Computed values

According to HSE, Sr2TiPtO6 in Fm-3m has an optical absorption threshold at 10 per micron of 3.990 eV, an optical reflectance for 589 nm light of 17.34 %, a real part of the complex refractive index at 589 nm of 2.427, an imaginary part of the refractive index at 589 nm of 0.000, a real part of the complex refractive index at 193 nm of 2.305 and an imaginary part of the refractive index at 193 nm of 1.646.
At the r²SCAN level, Al₃As₄B₃Sb₂ in P3m1, #156 shows an optical reflectance for 589 nm light of 32.17 %, a real part of the complex refractive index at 589 nm of 3.589, an imaginary part of the refractive index at 589 nm of 0.326, a real part of the complex refractive index at 193 nm of 1.409 and an imaginary part of the refractive index at 193 nm of 2.919.
According to SevenNet-l3i5+D3(BJ) (machine-learned potential), B4NP2As in Pmm2 has a volume of 15.0 Å^3/atom.
At the vdW-DF-cx level, C4H10NO5Re in Pca21 (at 1.5 GPa) (remark: doubtful) shows an electron band mass of 7.18 m0.
At the LDA level, CO2 in Pa-3 (at 2 GPa) shows an electron band mass of 0.89 m0.
At the PET-MAD-S 1.6 (machine-learned potential) level, LaNO₂Ti in I2₁2₁2₁, #24 shows a volume of 12.3 Å^3/atom.
At the LDA level, Ca₃HgO in Pm-3m, #221 shows a density of states within about 0.2 eV of the Fermi energy of 0.663 states/eV per atom and a stiffness matrix element C44 of 44.92 GPa.
At the CAM-B3LYP level, Ag₂AsCs₄Sb in Amm2, #38 shows a calculated VBM–CBM gap of 4.03 eV.
According to SevenNet-l3i5 (machine-learned potential), Ga₂GeNa₂Sn in P-6m2, #187 has a stiffness matrix element C44 of 12.75 GPa, a ν (Hill average) of 0.363, a polycrystalline longitudinal sound velocity of 3.181 km/s, a polycrystalline transverse sound velocity of 1.474 km/s and a Debye temperature from elastic constants of 175.6 K.
Measurements on Sb2S3 (Pnma) find a smallest direct gap of 1.72 eV (single crystal, optical absorption). At the LDA level, stibnite (antimony trisulfide) shows a calculated minimum direct energy gap of 1.294 eV.
According to HSE06+D3(BJ), C10H24Cu2N4O8 in P-1 (remark: not the ground state) has a calculated VBM–CBM gap of 3.36 eV.
According to rVV10, C₃H₉ClSi in P2₁/m, #11 has a ΔHf of -0.38 eV/atom.
According to GGA-PBEsol, In₄O₉Pb₃ in R32, #155 has a ΔHf of -1.35 eV/atom.
At the r²SCAN level, PbSnTe₂ in P4/mmm, #123 (-1.5% biaxial strain in the (001) plane) shows a cell parameter along the c axis of 6.475 angstrom, a theoretical density of 7.376 g/cm³, an average nearest-neighbor distance ⟨dNN⟩ of 3.178 angstrom, a smallest first-neighbour distance of lead of 3.178 angstrom, a distance from Pb to its farthest first-shell neighbor of 3.237 angstrom and an out-of-plane strain ε⊥ for the (001) orientation of 0.071 %.
According to r²SCAN, Li₅NaS₆ in R32, #155 has a volume of 17.9 Å^3/atom.
At the LDA level, AsCl₃Cu₃ in Pm, #6 shows a density of states within about 0.2 eV of the Fermi energy of 0.122 states/eV per atom.
According to r²SCAN, Ga₃In₂N₄Sb in R3m, #160 has a theoretical density of 6.171 g/cm³, an average nearest-neighbor distance ⟨dNN⟩ of 2.072 angstrom, an a-axis lattice constant of 3.327 angstrom, a cell parameter along the c axis of 51.91 angstrom and an average distance from the N site to its 4 nearest neighbors of 2.060 angstrom.
According to rigid-ion Morse (force field), MgAl2O4 in Cmcm (+3.6% biaxial strain in the (001) plane) has an elastic strain energy of 28.96 meV/atom and an average in-plane stress (tensile positive) of 14.22 GPa.
According to GGA-PBEsol, AgAlSe2 in P-4m2 (-3% biaxial strain in the (001) plane) has a median optical transition energy E_med of 4.911 eV, an elastic strain energy of 8.752 meV/atom and an average in-plane stress (tensile positive) of -1.928 GPa.
In the lab, unstrained Kr (solid, Fm-3m) shows a band gap of 11.6 eV (single crystal). According to HSE06+D3, krypton (Kr) in P6₃/mmc, #194 (-1% uniaxial strain along [1-100]) has a calculated minimum direct energy gap of 8.640 eV.
In the lab, SnSe (Pnma) shows a shear modulus of 9.7 GPa (ultrasonic pulse echo). In the lab, SnSe (α, Pnma) shows a Young's modulus of 39 GPa. At the r²SCAN+rVV10 level, tin selenide (SnSe) in P6₃mc, #186 shows a G_Hill of 16.86 GPa, a Young's modulus E in the Hill approximation of 42.37 GPa, a stiffness matrix element C11 of 78.55 GPa, a stiffness matrix element C12 of 31.40 GPa and a stiffness matrix element C13 of 13.47 GPa.
According to PBEsol+DMFT, Ag₃Ni₂ in I4/mmm, #139 has a highest long-lived on-site d-electron moment in the paramagnetic (PM) phase of 0.370 μB, a maximum short-time (τ = 0) d-shell moment of 1.019 μB and a m*/m_band of 2.410.
At the PET-OMat-S (machine-learned potential) level, Ru₂SnZr in Fm-3m, #225 shows a G_Hill of 101.7 GPa, a Young's modulus E in the Hill approximation of 258.3 GPa, a stiffness matrix element C11 of 325.6 GPa, a stiffness matrix element C12 of 118.9 GPa, a stiffness matrix element C44 of 100.5 GPa and a ν (Hill average) of 0.271.
At the LDA level, ilmenite CdSnO3 in R-3 shows a volume of 12.8 Å^3/atom.